hexagonal TlHfS2 in P6_3/mmc
functional: r2SCAN, from the optical spectrum
Drude plasma energy ħω_p: 3.47 eV

tetragonal Ti2Ag2Al in I4/mmm, wavelength: 300, thickness: 10
functional: PBEsol, from the optical spectrum
Drude plasma energy ħω_p: 4.16 eV

tetragonal Ni2Be2Al in I4/mmm
functional: r2SCAN, from the optical spectrum
Drude plasma energy ħω_p: 4.81 eV

ScTi3As2 in I4mm
functional: r2SCAN, from the optical spectrum
Drude plasma energy ħω_p: 3.44 eV

tetragonal Sr3Cu2O4Br2 in I4/mmm
functional: r2SCAN, from the optical spectrum
Drude plasma energy ħω_p: 2.93 eV

orthorhombic ScZr3Ni2 in Fmm2, wavelength: 633, thickness: 10
functional: PBEsol, from the optical spectrum
Drude plasma energy ħω_p: 2.88 eV

orthorhombic Ca2Pd in Pnma, wavelength: 633, thickness: 10
functional: PBEsol, from the optical spectrum
Drude plasma energy ħω_p: 2.92 eV

tetragonal SrTl2Pb in P4/mmm
functional: r2SCAN, from the optical spectrum
Drude plasma energy ħω_p: 6.89 eV

tetragonal LiCo2As2 in I4/mmm
functional: r2SCAN, from the optical spectrum
Drude plasma energy ħω_p: 3.49 eV

SrIn6Al in Fm-3m, wavelength: 532, thickness: 10
functional: PBEsol, from the optical spectrum
Drude plasma energy ħω_p: 6.96 eV

orthorhombic CaIn2Sn2 in Cmmm
functional: r2SCAN, from the optical spectrum
Drude plasma energy ħω_p: 5.26 eV

cubic TlBa2BiO6 in Fm-3m, wavelength: 633, thickness: 200
functional: PBEsol, from the optical spectrum
Drude plasma energy ħω_p: 1.58 eV